r2SCAN molecular dynamics gives the recoil ejection of Cl from the surface of Si(100)(2×1) with OH–Si–Si–H dimers all oriented the same way in the row, after Cl replaces 0.8 OH/nm² (kick along the outward normal to the Cl atom, which has 1 Cl-Si bond to the surface and lies 0.14 Å below the highest atom, 1.18 nm² cell at 0 K, one trajectory after a recoil of 4.953 eV) a restoring force on Cl at 10.3 fs of 2.41 eV/Å, a restoring force on Cl at 22.3 fs of 2.17 eV/Å, a restoring force on Cl at 35.8 fs of 1.73 eV/Å, a restoring force on Cl at 53.8 fs of 1.24 eV/Å and a restoring force on Cl at 74.8 fs of 0.47 eV/Å.
r2SCAN molecular dynamics predicts that the recoil ejection of Cl from the surface of α-cristobalite SiO2(101) with 4.9 single silanols per nm², then modified (added HCl: 0.6 per nm²) (kick along the outward normal to the Cl atom, which has 1 Cl-Si bond to the surface and lies 1.59 Å below the highest atom, 1.63 nm² cell at 0 K, one trajectory after a recoil of 6.793 eV) has a restoring force on Cl at 8.79 fs of 3.29 eV/Å, a restoring force on Cl at 19.29 fs of 2.87 eV/Å, a restoring force on Cl at 31.29 fs of 2.12 eV/Å, a restoring force on Cl at 44.79 fs of 1.22 eV/Å, a restoring force on Cl at 61.29 fs of 0.79 eV/Å and a restoring force on Cl at 80.79 fs of 0.52 eV/Å.
r2SCAN molecular dynamics gives the recoil ejection of Cl from the surface of dimerized Si<sub>0.5</sub>Ge<sub>0.5</sub>(100) (2×1) with one Cl adsorbed on every dimer atom (kick along the outward normal to the Cl atom, which has 1 Cl-Si bond to the surface and lies 0.11 Å below the highest atom, 1.22 nm² cell at 0 K, one trajectory after a recoil of 5.278 eV) a restoring force on Cl at 10.02 fs of 2.86 eV/Å, a restoring force on Cl at 22.23 fs of 2.50 eV/Å, a restoring force on Cl at 37.58 fs of 1.96 eV/Å, a restoring force on Cl at 58.19 fs of 1.04 eV/Å and a restoring force on Cl at 82.04 fs of 0.46 eV/Å.
r2SCAN molecular dynamics predicts that the recoil ejection of Cl from the surface of initially bare monoclinic HfO2(-111), then modified (O replaced by 2 Cl: 0.8 per nm²) (kick along the outward normal to the Cl atom, which has 2 Cl-Hf bonds to the surface and lies 0.20 Å below the highest atom, 1.31 nm² cell at 0 K, one trajectory after a recoil of 6.731 eV) (remark: the fragment may still share charge with the slab where its flight was stopped) has a restoring force on Cl at 80.31 fs of 0.50 eV/Å.